DFT results

We ran HSE06 on an In-for-Sc substitution (In_Sc) (8-fold site) in Sc5Si3 (P63/mcm) (sublattice concentration 1/30) and found that its electronic density of states near the Fermi level (within about 0.4 eV) is 0.429 states/eV per atom.
When a neutral Al vacancy defect (Vac_Al) in aluminum sulfide (Al2S3) (I41md) (periodic cell with 40 atoms) is calculated with HSE06, the average displacement of first-nearest-neighbor atoms away from the defect site is -0.400 angstrom and the largest displacement of a host atom is 1.040 angstrom.